- Zn3SSeTe (space group Imm2, orthorhombic): r²SCAN effective mass of electrons 0.14 m₀
- Na2LiIrCl6 (space group R3), Pb substituting for Na (site 1 of 2), 1 in 8: DFT-LDA calculated largest Eg near the Fermi energy 1.647 eV, calculated energy of the lowest unoccupied state relative to the highest occupied state 0.000 eV
- Nb3Al4C6 (space group R-3m, rhombohedral), neutral missing C atom (next to 3 Al and 3 Nb), simulation box of 52 atoms: r²SCAN mean outward displacement of first-shell atoms from the defect site 0.064 angstrom, largest host-atom relaxation distance 0.084 angstrom
- MgCa2BaSe4 (space group Cmcm, orthorhombic): r2SCAN+rVV10 calculated largest Eg near the Fermi energy 2.302 eV, calculated energy of the lowest unoccupied state relative to the highest occupied state 2.302 eV
- SiSe2 (space group P21/c, monoclinic), Ir dopant on a Si site (site 2 of 2), 1 of 8 replaced: DFT-LDA (remark: doubtful) cell spin magnetic moment 0.052 μB, highest spin moment of any atom 0.021 μB
- MgMnBi2S4Br2 (space group C2/m): B3PW91 (remark: not the ground state) calculated largest Eg near the Fermi energy 2.631 eV, calculated energy of the lowest unoccupied state relative to the highest occupied state 2.631 eV, highest spin moment of any atom 4.487 μB
- Be2SeTe (space group I-42d, tetragonal), (110) slab, 7.6 Å thick: HSE03 calculated lowest direct band-gap energy E_dir 3.203 eV
- GeSi11C2 (space group R3m, rhombohedral): GFN1-xTB (tight binding) N(E) within ~0.4 eV of EF 0.125 states/eV per atom
- Al4Mn, (110)-oriented slab, approximately 9 Å thick, {210} in cubic notation: optPBE-vdW N(E) within ~0.2 eV of EF 0.543 states/eV per atom, spin polarization around the Fermi energy 2.69 %, highest spin moment of any atom 1.888 μB
- NbTa3Ag4O12 (space group Im-3m, cubic): GGA-PBEsol effective mass of electrons 0.33 m₀
- In2Mg (space group I4/mmm, tetragonal), neutral Mg antisite on the In site, Mg-rich environment, 27 atoms per supercell: AM05 (remark: doubtful: it includes the strain energy of another functional's geometry) defect formation energy -0.26 eV
- In2ZnTi9 (space group P4/mmm, tetragonal), neutral missing In atom, simulation box of 24 atoms: GGA-PBEsol N(E) within ~0.4 eV of EF 1.385 states/eV per atom
- Cd3Mg2S5 (space group I-4m2, tetragonal), (100) slab, 4.1 Å thick: HSE calculated band gap 3.50 eV
- ScPtGaAl (space group Cmc21), Cd substituting for Al, 1 in 8: r2SCAN+SOC (remark: doubtful: it includes the strain energy of another functional's geometry) substitutional energy 1.25 eV
- GaAl4P2As3 (space group R3m): rMGGAC effective mass of electrons 0.35 m₀
- Ti5P3 (space group P63/mcm, hexagonal): vdW-DF-cx N(E) within ~0.4 eV of EF 0.848 states/eV per atom
- Co2Fe3 (space group I4/mmm, tetragonal), (001) slab, 7.0 Å thick: GGA-PBEsol WF 4.09 eV
- Sn4GaAg3Ba2 (space group P-4m2, tetragonal), In dopant on an Ag site (4-fold site), 1 of 12 replaced: HSE N(E) within ~0.4 eV of EF 0.315 states/eV per atom
- Ni5PdFe4 (space group Pmmm, orthorhombic), (110) slab, 8.2 Å thick: HSE03 (remark: doubtful: it includes the strain energy of another functional's geometry) surface energy γ 1.80 J/m^2
- La5NS4 (space group R-3m, rhombohedral), (11-20) slab, 7.9 Å thick: HISS N(E) within ~0.2 eV of EF 0.487 states/eV per atom
- SiSn (space group P-3m1, trigonal): DFT-LDA (remark: doubtful: it includes the strain energy of another functional's geometry) heat of formation 0.13 eV per atom
- pyrite-type SiN2, Cu dopant on a Si site, 1 of 8 replaced: GGA-PBEsol substitutional energy 5.50 eV
- Cu4PdSr2Sb3 (space group C222, orthorhombic), Bi dopant on a Sb site (4-fold site), 1 of 9 replaced: r²SCAN substitutional energy 0.58 eV
- InAu2Ca (space group P63/mmc, hexagonal), Ga dopant on an In site, 1 of 8 replaced: r²SCAN N(E) within ~0.4 eV of EF 0.369 states/eV per atom
- beta-MoMgO4, Ga dopant on a Mg site (site 2 of 2), 12.5% Ga-doped: GGA-PBEsol (remark: doubtful: the moment doesn't fit the electron count, so bands are partly filled on this k-mesh) cell spin magnetic moment 0.690 μB, highest spin moment of any atom 0.087 μB
- Ba2CdH6 (space group I4/mmm), neutral H vacancy (2-fold site), 36-atom cell: mBEEF (remark: doubtful) cell spin magnetic moment 1 μB
- SrCl4 (space group P-1, triclinic), (100) slab, 20.3 Å thick: TASK ionization potential (IP) 7.71 eV
- HfNiGe2 (space group P4/nmm), (100) surface, 3.8 Å film: SOGGA WF 4.54 eV
- MoNbHf4C2N4 (space group P1, triclinic): PET-MAD-S 1.6 (machine-learned potential) Hill shear modulus 163.6 GPa, Young's modulus E in the Hill approximation 403.9 GPa, maximum phonon frequency at Γ (simulation cell) 675.6 cm-1, energy of mixing ΔE_mix (reference states: Hf4NbMoN6 and Hf4NbMoC6, both in space group Amm2) -21.83 meV per atom, Voigt-Reuss-Hill Poisson ratio ν_VRH 0.234, polycrystalline longitudinal sound velocity 6.262 km s⁻¹
- Ti8Cd2CuAg (space group Pmm2): PET-OMat-S (machine-learned potential) (remark: doubtful: it relaxed to a cell whose proportions differ from the given one's by over 8%) incompressibility 98 GPa
- NbBSe (space group R-3m), sheet, 1 layer: PBEsol+DMFT largest paramagnetic-state d-shell local moment at long times 0.069 μB, largest instantaneous d-shell magnetic moment 1.681 μB, quasiparticle mass renormalization 1.059
- GaIn3Sr2S8 (space group P222, orthorhombic): r²SCAN lowest photon energy hν with α ≥ 10 μm⁻¹ 3.573 eV, reflectance (589 nm) 18.07 %, index of refraction n for 589 nm light 2.479, optical extinction coefficient at a wavelength of 589 nm 0.000, index of refraction n for 193 nm light 2.489, optical extinction coefficient at a wavelength of 193 nm 1.875